DFT results

| compound | space group | method | Te 5p orbital occupancy per atom | occupied Te 5p band centre relative to E_F [eV] |
|---|---|---|---|---|
| NiPtTe4 | P2/m | r2SCAN+rVV10 | 4.1 | -3.75 |